Computed values

dangling bond of Ge3≡Ge• type near the Ge(110)/GeO2 interface, distance from interface 1 into the Ge: 0.9 Å by HISS (remark: one site in one model; shallow levels aren't counted) => stable charge state q for EF = EV (Ge) 0.00 e, defect charge state with the Fermi level at the Ge conduction band edge -1 e